{"compound": "Ag2Cu3Cl4Br", "space_group": "R3m", "method": "DFT-PBEsol", "formation energy from the elements [eV per atom]": -0.4}
{"compound": "Hf2ZrS4Se2", "system": "freestanding sheet, uniaxial ε = +3.2% along the shortest lattice translation", "method": "DFT-r2SCAN", "CBM depth below vacuum [eV]": 5.0}
{"compound": "Ge3Si", "space_group": "C2/m", "system": "ε_biax = -3% in the (001) plane, all other strains zero", "method": "PET-MAD-S 1.6 (machine-learned potential)", "lowest q = 0 optical phonon frequency ν_opt (minus sign if imaginary) [cm-1]": 63.81}
{"compound": "InAlTe2", "space_group": "R-3m", "method": "DFT-PBE", "formation energy from the elements [eV per atom]": -0.3}
{"compound": "vanadium dichloride", "space_group": "C2/m", "method": "rVV10", "bulk elastic modulus [GPa]": 28, "experiment": "VCl2 (P-3m1): bulk modulus = 22.5 GPa"}
{"compound": "Ge5Si", "space_group": "Imm2", "system": "+1.5% biaxial strain in the (001) plane, other dimensions held", "method": "HSE06@PBE", "calculated Eg (direct) [eV]": 0.797}
{"compound": "NbVGa6", "space_group": "C2/m", "system": "+2.25% shear strain between [100] and [010]", "method": "DFT-PBE", "D(E) averaged from about 0.2 eV below to about 0.2 eV above EF [states/eV per atom]": 0.197}
{"compound": "HfPb5C3Ge3", "space_group": "P3m1", "system": "under an applied pressure of 2 GPa", "method": "DFT-PBEsol", "lattice constant a [Å]": 3.523, "lattice constant c [Å]": 24.06, "mass density [g cm⁻³]": 9.427, "mean nearest-neighbour distance [Å]": 2.458, "distance from lead to the closest atom in its first coordination shell [Å]": 2.212, "d_max from Pb to its first coordination shell [Å]": 2.973}
{"compound": "InCu7O4", "space_group": "C2/m", "system": "+0.75% biaxial strain parallel to (001)", "method": "DFT-r2SCAN", "d_max from O to its first coordination shell [Å]": 1.859, "ε⊥ (normal to the (001) plane) [%]": -1.234}
{"compound": "B2 MgY", "method": "revPBE", "calculated band-gap energy [eV]": 0.0}
{"compound": "hafnium orthosilicate", "space_group": "F-43m", "method": "DFT-PBE", "bulk elastic modulus [GPa]": 107}
{"compound": "LiAgSiO3", "space_group": "Pmm2", "method": "MACE-MPA-0 (machine-learned potential)", "lowest q = 0 optical phonon frequency ν_opt (minus sign if imaginary) [cm-1]": 44.49}
{"compound": "wurtzite SiGe", "method": "GFN1-xTB (tight binding)", "C44 [GPa]": 29.89, "Poisson's ratio (Hill)": 0.284, "calculated Vickers hardness (empirical relation) [GPa]": 5.756, "longitudinal wave speed cL in a polycrystal [km s⁻¹]": 5.918, "polycrystalline transverse sound velocity [km s⁻¹]": 3.249, "Debye temperature ΘD from the average sound velocity [K]": 378.3}
{"compound": "GaAl3O6", "space_group": "Cm", "system": "under uniaxial strain of +1.6% in the [001] direction", "method": "PW91", "V/N [A^3/atom]": 10}
{"compound": "Li2TaNbO6", "space_group": "R3", "system": "+1.6% uniaxial strain along [0001]", "method": "DFT-PBE", "avg. transverse strain εT [%]": -0.405}
{"compound": "Ti2CGe MAX phase", "space_group": "P63/mmc", "system": "-2.25% uniaxial strain along [0001]", "method": "DFT-PBEsol", "avg. transverse strain εT [%]": 0.624}
{"compound": "B2 TiCu", "system": "P4/mmm starting geometry", "method": "AM05", "remark": "doubtful: it includes the strain energy of another functional's geometry", "relative energy vs. the P3m1 polymorph [meV atom⁻¹]": -130.2}
{"compound": "Pt2Ge", "space_group": "Pnma", "method": "DFT-r2SCAN", "D(E) averaged from about 0.4 eV below to about 0.4 eV above EF [states/eV per atom]": 0.228}
{"compound": "In2GaAlO6", "space_group": "P-6m2", "method": "DFT-r2SCAN", "me* [m_e]": 0.26}
{"compound": "Au2In2SnSb", "space_group": "Pmm2", "method": "MACE-MPA-0 (machine-learned potential)", "lowest q = 0 optical phonon frequency ν_opt (minus sign if imaginary) [cm-1]": 17.74}
{"compound": "InGaSeTe", "space_group": "P3m1", "system": "+3.6% shear, axes [11-20] and [1-100]", "method": "optB88-vdW", "calculated Eg (direct) [eV]": 0.254}
{"compound": "zinc-blende indium(III) nitride", "method": "GFN1-xTB (tight binding)", "G_Hill [GPa]": 30.61, "Hill-averaged Young's modulus [GPa]": 81.15, "E − EWZ [meV atom⁻¹]": -9.46, "Poisson's ratio (Hill)": 0.326, "calculated Vickers hardness (empirical relation) [GPa]": 4.622, "longitudinal wave speed cL in a polycrystal [km s⁻¹]": 4.391, "experiment": "InN (P63mc): Vickers hardness = 11.2 GPa"}
{"compound": "WMo4", "space_group": "I4/mmm", "method": "DFT-PBE", "calculated band-gap energy [eV]": 0.0}
{"compound": "InAlPAs", "space_group": "P3m1", "system": "-2.4% biaxial strain in the (0001) plane", "method": "GFN1-xTB (tight binding)", "remark": "without LO-TO splitting", "highest phonon wavenumber at q = 0 (without LO–TO splitting) [cm-1]": 428}